Simulation summary

At the HSE06 (relaxed in HSE06) level, O interstitial defect in amorphous InGaZnO4 (at a site where it rests at charge 0 as a peroxide ion, with O bonded to Ga at 1.87 Å, Zn at 2.24 Å, and O bonded to Zn at 2.02 Å, Zn at 2.17 Å, In at 2.31 Å) (remark: a learned potential made the glass; not checked against measurements, and a related check on crystals missed; one site in one model; includes a lasting rearrangement of the glass) shows a transition level below conduction band (0/-1) of 0.70 eV, a transition level above valence band (0/-2) of 1.70 eV and a transition level above valence band (0/-1) of 2.03 eV. At the HSE06 hybrid DFT level, V_O defect in amorphous In-W oxide, In/W = 14/1 (mean over 5 sites with 3 In around the O site) (remark: a learned potential made the glass; not checked against measurements; the RPA puts such levels lower in energy; single trapped electrons weren't searched, and may be lower in hybrids; some of its traps are shallow in r2SCAN, and may ionise in a larger cell; leaves out sites that trap nothing; at some sites another trap is over 1 eV lower) shows a transition level below conduction band (+2/0) of -0.27 eV, a transition level below conduction band (+2/0, after any downhill hop at each charge) of -0.63 eV and a transition level below conduction band (+2/0, with both charges kept at one site) of -0.22 eV. According to r2SCAN meta-GGA, substitutional N on the O site in amorphous In-Ga-O (In:Ga = 1:5) (at an O site originally bonded to Ga at 1.84 Å, Ga at 1.85 Å, Ga at 2.14 Å) (remark: a learned potential made the glass; not checked against measurements, and a related check on crystals missed; a single hole may be bound too weakly; one site in one model) has a transition level below conduction band (+1/0) of 0.96 eV, a transition level below conduction band (0/-1) of 0.28 eV, a transition level above valence band (+1/0) of 1.12 eV and a transition level above valence band (0/-1) of 1.80 eV. According to r2SCAN meta-GGA, substitutional Cl on the O site in amorphous Ga-Zn-O (Ga:Zn = 1:1) (mean over sites) (remark: a learned potential made the glass; not checked against measurements; some of its traps are shallow in r2SCAN, and may ionise in a larger cell) has a transition level below conduction band (+1/-1) of -0.36 eV. According to r2SCAN meta-GGA, V_O defect in amorphous In-Y oxide, In/Y = 5/1 (mean over sites) (remark: a learned potential made the glass; not checked against measurements; the RPA puts such levels lower in energy; some of its traps are shallow in r2SCAN, and may ionise in a larger cell; leaves out sites that trap nothing; at some sites another trap is over 1 eV lower) has a transition level below conduction band (+2/0) of -0.54 eV, a transition level below conduction band (+2/0, after any downhill hop at each charge) of -0.65 eV and a transition level below conduction band (+2/0, with both charges kept at one site) of -0.21 eV. According to DD-PBE0, H interstitial defect in amorphous SnO2 (mean over samples) (remark: a learned potential made the glass; not checked against measurements) has a transition level below conduction band (+1/-1, between each charge's most stable site, counting only the hydride at -1) of -0.95 eV. According to HSE06 (relaxed in HSE06), the molecular O2 interstitial defect in amorphous InGaO (In/Ga = 2/1) (at a site beside a void where it rests at charge 0 as a triplet O2 molecule, with O bonded to In at 2.33 Å, In at 2.52 Å, and O bonded to In at 2.64 Å, In at 2.65 Å) (remark: a learned potential made the glass; not checked against measurements, and a related check on crystals missed; one site in one model) has a transition level below conduction band (-1/-2) of 0.82 eV. At the HSE06 (relaxed in HSE06) level, substitutional Cl on the O site in amorphous In-Zn-O (In:Zn = 1:5) (at an O site originally bonded to In at 2.04 Å, In at 2.08 Å, In at 2.13 Å) (remark: a learned potential made the glass; not checked against measurements; one site in one model; the ion has left its site, so it's more like an interstitial near a neutral vacancy) shows a transition level below conduction band (+1/-1) of -0.45 eV. At the r²SCAN+rVV10 with spin–orbit coupling level, S_P in single-layer phosphorene without substrate (remark: such values missed their lab check) shows a transition level below conduction band (0/-1) of -0.11 eV. According to r2SCAN meta-GGA, O interstitial in amorphous In-Ga-Zn-O (In:Ga:Zn = 2:1:1) (at a site where it rests at charge 0 as a peroxide ion, with O bonded to In at 2.12 Å, In at 2.22 Å, and O bonded to Zn at 2.01 Å, In at 2.16 Å) (remark: a learned potential made the glass; not checked against measurements, and a related check on crystals missed; the RPA puts such levels lower in energy; one site in one model) has a transition level below conduction band (0/-2) of 0.19 eV. At the HSE06 hybrid DFT level, Ir on the Mo site in 2H-molybdenum disulphide (remark: spin-orbit coupling matters here, and is left out; less sure for a partly filled d or f shell) shows a transition level below conduction band (+1/0) of 0.89 eV and a transition level below conduction band (0/-1) of 0.53 eV. At the HISS level, interstitial H in amorphous In-Si oxide (In:Si = 5:1) (155-atom sample no. 2) (remark: a learned potential made the glass; not checked against measurements) shows a transition level below conduction band (+1/-1, between each charge's most stable site, counting only the hydride at -1) of -0.71 eV and a transition level below conduction band (+1/-1, between each charge's most stable site) of -0.32 eV. At the HSE06 (relaxed in HSE06) level, Cl occupying the oxygen site in amorphous 5:1:6 In-Ga-Zn oxide (at an O site originally bonded to Ga at 1.82 Å, In at 2.13 Å, In at 2.19 Å) (remark: a learned potential made the glass; not checked against measurements; one site in one model; the ion has left its site, so it's more like an interstitial near a neutral vacancy; includes a lasting rearrangement of the glass) shows a transition level below conduction band (+1/-1) of -1.17 eV. At the r2SCAN meta-GGA level, oxygen interstitial (O_i) in amorphous In-Zn oxide with In:Zn = 1:3 (at a site where it rests at charge 0 as a peroxide ion, with O bonded to Zn at 1.94 Å, Zn at 2.09 Å, In at 2.42 Å, and O bonded to Zn at 2.01 Å, In at 2.16 Å, Zn at 2.50 Å) (remark: a learned potential made the glass; not checked against measurements, and a related check on crystals missed; the RPA puts such levels lower in energy; one site in one model) shows a transition level below conduction band (0/-2) of 0.29 eV. According to HSE06 (relaxed in HSE06), O interstitial in amorphous In-Ga-Zn-O (In:Ga:Zn = 4:1:1) (at a site where it rests at charge 0 as a peroxide ion, with O bonded to In at 2.15 Å, In at 2.37 Å, and O bonded to In at 2.15 Å, In at 2.28 Å, In at 2.38 Å) (remark: a learned potential made the glass; not checked against measurements, and a related check on crystals missed; the RPA puts such levels lower in energy; one site in one model; includes a lasting rearrangement of the glass) has a transition level below conduction band (0/-2) of 0.84 eV. At the HSE06 hybrid DFT level, substitutional N on the O site in amorphous Ga-Zn-O (Ga:Zn = 1:2) (at an O site originally bonded to Ga at 1.85 Å, Zn at 2.01 Å, Zn at 2.01 Å, Zn at 2.10 Å) (remark: a learned potential made the glass; not checked against measurements, and a related check on crystals missed; the RPA puts such levels lower in energy; one site in one model; may include the glass's own relaxation) shows a transition level below conduction band (+1/-1) of 1.60 eV. According to DD-RSH-CAM, W in an interstitial position in monoclinic ScAl7N8 (Cm, monoclinic) (an ordered alloy) (remark: a lower state may be missing; spin-orbit coupling matters here, and is left out; less sure for a partly filled d or f shell; this method missed its lab check) has a transition level below conduction band (+1/0) of 1.36 eV, a transition level above valence band (0/-2) of 5.38 eV and a transition level below conduction band (0/-2) of 0.63 eV. At the DD-RSH-CAM level, interstitial Ni in alpha-GeSe (Pnma) (remark: a lower state may be missing; less sure for a partly filled d or f shell; a charge may not be stable; this method missed its lab check) shows a transition level below conduction band (+2/+1) of 0.19 eV and a transition level below conduction band (+1/0) of 0.17 eV. At the HSE06 hybrid DFT level, the molecular O2 interstitial defect in amorphous GaZnO (Ga/Zn = 2/1) (at a site beside a void where it rests at charge 0 as a triplet O2 molecule, with O bonded to no metal, and O bonded to no metal) (remark: a learned potential made the glass; not checked against measurements, and a related check on crystals missed; one site in one model) shows a transition level below conduction band (0/-2) of 1.05 eV, a transition level below conduction band (0/-1) of 0.88 eV and a transition level below conduction band (-1/-2) of 1.23 eV. At the DD-RSH-CAM level, interstitial Ta in HfZrO4 (Cmmm) (remark: a lower state may be missing; spin-orbit coupling matters here, and is left out; less sure for a partly filled d or f shell; a charge may not be stable; the carriers may be the host's own; this method missed its lab check) shows a transition level below conduction band (-1/-2) of 0.75 eV and a transition level below conduction band (-2/-3) of 0.56 eV. At the HSE06 hybrid DFT level, F occupying the oxygen site in a-Ga2O3 (at an O site originally bonded to Ga at 1.84 Å, Ga at 1.84 Å, Ga at 1.91 Å) (remark: a learned potential made the glass; not checked against measurements; one site in one model; one of its charges may have a lower form; may include the glass's own relaxation; the ion has left its site, so it's more like an interstitial near a neutral vacancy; includes a lasting rearrangement of the glass) shows a transition level below conduction band (+1/-1) of 0.04 eV. According to dielectric-dependent range-separated hybrid r²SCAN, Co_B defect in a freestanding h-BN monolayer (remark: the conduction band edge is a weakly bound state; such values missed their lab check) has a transition level below conduction band (+1/0) of 6.88 eV and a transition level below conduction band (0/-1) of 3.49 eV. At the HSE06 (relaxed in HSE06) level, O interstitial in amorphous In-Ga-Zn-O (In:Ga:Zn = 1:1:2) (at a site where it rests at charge 0 as a peroxide ion, with O bonded to Ga at 1.93 Å, Zn at 2.04 Å, and O bonded to Ga at 1.89 Å, Zn at 1.97 Å) (remark: a learned potential made the glass; not checked against measurements, and a related check on crystals missed; the RPA puts such levels lower in energy; one site in one model; includes a lasting rearrangement of the glass) shows a transition level below conduction band (0/-2) of 1.39 eV. According to HSE06 (relaxed in HSE06), self-trapped holes (a peroxide at charge +2) in amorphous In-Ga-Zn oxide (In:Ga:Zn = 5:1:3) (on atoms within a few Å of an O site at the top of the valence band, originally bonded to Zn at 1.89 Å, In at 2.07 Å, In at 2.24 Å, In at 2.24 Å) (remark: a learned potential made the glass; not checked against measurements, and a related check on crystals missed; one site in one model; the glass itself moved as HSE06 relaxed it) has a transition level below conduction band (+2/+1) of 1.14 eV and a transition level above valence band (+2/+1) of 0.93 eV.